DD-RSH-CAM, as a correction to r²SCAN run on Li6TeS2 [P3112], (0001) surface finished: electron affinity by DD-RSH-CAM = 1.03 eV, ionisation energy by DD-RSH-CAM at the most stable face = 5.37 eV
DD-RSH-CAM, as a correction to r²SCAN run on Pb₃O₄ [Pbam, orthorhombic], (110)-oriented surface finished: electron affinity by DD-RSH-CAM = 3.45 eV, ionisation energy by DD-RSH-CAM at the most stable face = 5.99 eV
DD-RSH-CAM, as a correction to r²SCAN run on In₂SiB₆O₁₂ [R-3, rhombohedral], (0001)-oriented surface finished: electron affinity by DD-RSH-CAM = 0.91 eV